Simulation summary

| formula | space group | theory | remark | result |
|---|---|---|---|---|
| trigonal C3Mo2Nb4 | P3m1 | HSE06 | doubtful: it includes the strain energy of another functional's geometry | ΔEf -0.5 eV/atom |
| Nb2Au | C2/m | r2SCAN+rVV10 | - | DOS within ~0.2 eV of EF 0.857 states/eV per atom |